Calculated properties

According to r2SCAN with HSE06 band edges, RuGa on Ge(110) (remark: this method failed its lab check) has an electron barrier height of 0.58 eV and a hole barrier height of 0.07 eV.